Computed values

| Compound | System | Theory | Remark | Initial-state Zn 1s core-level binding energy shift relative to the Zn average in the defect-free film [eV] | ΔEB(Zn 1s, initial state) with respect to the same site in the defect-free cell [eV] |
|---|---|---|---|---|---|
| amorphous InGaZnO4 | Zn atom (bonded to 4 O; 2.11 Å from the defect) at an O vacancy (charge +2; the missing O was bonded to 1 In, 1 Ga and 2 Zn; nearest metals Ga at 2.0 Å, Zn at 2.1 Å, Zn at 2.2 Å, In at 2.4 Å and Ga at 3.5 Å) | r2SCAN meta-GGA | not checked against measurements; a learned potential made the glass; without the cell's charged background, about 0.2 eV higher per unit of positive charge; with the core hole its sign may differ | 0.09 | 0.43 |
| amorphous ternary oxide containing indium and zinc in a mole ratio of 1 to 3 | Zn atom (neighbours O at 1.90, 1.93 and 1.96 Å; nearest metal Zn at 2.83 Å; 2.27 Å from the defect) at an O vacancy (charge +2; the missing O was bonded to 1 In and 3 Zn; nearest metals Zn at 2.1 Å, In at 2.2 Å, Zn at 2.3 Å, Zn at 2.4 Å and In at 3.4 Å) | r2SCAN meta-GGA | not checked against measurements; a learned potential made the glass; includes a lasting rearrangement of the glass; without the cell's charged background, about 0.2 eV higher per unit of positive charge; with the core hole its sign may differ | 0.62 | 0.80 |
| amorphous In-Ga-Zn-O (In:Ga:Zn = 1:3:6) | Zn atom (bonded to 4 O; 3.01 Å from the defect) at interstitial H (charge +1; as a hydroxyl; nearest metals Zn at 2.4 Å, Ga at 2.5 Å, Zn at 2.6 Å, Zn at 2.8 Å and Zn at 2.9 Å) | r2SCAN meta-GGA | not checked against measurements; a learned potential made the glass; without the cell's charged background, about 0.2 eV higher per unit of positive charge; with the core hole its sign may differ | -0.47 | 0.18 |